DFT results

formula, space group, theory, result
GeSbSe4, "R-3m, No. 166", r2SCAN+rVV10, total magnetic moment per atom 0.00 μ_B/atom
Ti2Zr2Fe3Li2Na3O15, "P3, No. 143", DFT (r2SCAN), maximum on-site magnetic moment 3.58 Bohr magnetons; magnetic polarization J 0.00 T; energy gain of the FM state over the most stable alternative spin configuration -380 meV per magnetic atom
LiZr2S3, P31, "a learned potential, harmonic, on a structure that the potential relaxed and DFT didn't", "MLIP-predicted lowest ω_opt(Γ) (< 0 if imaginary) 69 cm^-1; maximum phonon frequency at Γ from a machine-learned interatomic potential (no NAC) 408 cm^-1; lowest phonon frequency at cell-doubling wavevectors from a machine-learning potential (negative if imaginary) 36 cm^-1; imaginary soft-mode frequency from an ML potential (most negative value, 0 if none) 0 cm^-1; highest phonon frequency from a machine-learned interatomic potential 411 cm^-1; first moment of the normalised phonon DOS from a machine-learned potential 255 cm^-1"
Cr2V2O10BP, "C2, No. 5", hybrid DFT (HSE06), average altermagnetic splitting ⟨ΔE⟩ from HSE06 0.080 eV